Computed values

hydroxylated rutile-SnO₂(110) carrying 4.7 terminal OH nm⁻² and 4.7 bridging OH nm⁻², reaction O-H* + MoO2Cl2 → O-MoO2Cl* + HCl (first ligand exchange), surface supercell of 1.29 nm² by r2SCAN+rVV10 (remark: sensitive to the slab's thickness) => Mo-O bond length of the newly formed bond in the product 1.86 Å
α-cristobalite SiO2(101) with 4.9 single silanols per nm², reaction O-H* + MoOCl4 → O-MoOCl3* + HCl (first ligand exchange), 1.63 nm² cell by r2SCAN+rVV10 => Mo-O bond length of the newly formed bond in the product 1.87 Å